DFT results

1. InGaAl2N3P (space group Imm2): SCAN (remark: doubtful: it includes the strain energy of another functional's geometry) formation energy -0.62 eV atom⁻¹
2. Cu3V (space group P6_3/mmc): DFT-HSE06 formation energy 0.07 eV atom⁻¹